r²SCAN+rVV10 with independent particles and HSE06's gap run on F3Sn [R-3, no. 148] finished: high-frequency dielectric constant ε∞ in the independent-particle approximation = 2.72, Abbe number = 24.8, difference in optical absorption threshold between polarizations = 0.20 eV, absorption coefficient at 589 nm = 0.00 per μm
r²SCAN with independent particles and r²SCAN's gap run on F6HfHg [R-3, no. 148], gap: own, wavelength: 589, thickness: 500 finished: high-frequency dielectric constant ε∞ in the independent-particle approximation = 2.50
r²SCAN with independent particles and HSE06's gap run on Ca2P2S6 [P2_1/c, no. 14] finished: high-frequency dielectric constant ε∞ in the independent-particle approximation = 5.17, Abbe number = 20.1, difference in optical absorption threshold between polarizations = 0.14 eV, absorption coefficient at 589 nm = 0.00 per μm
r²SCAN+rVV10 with independent particles and HSE06's gap run on Cl6In2Zr [Fm-3m, no. 225], gap: HSE06, wavelength: 589, thickness: 500 finished: high-frequency dielectric constant ε∞ in the independent-particle approximation = 4.33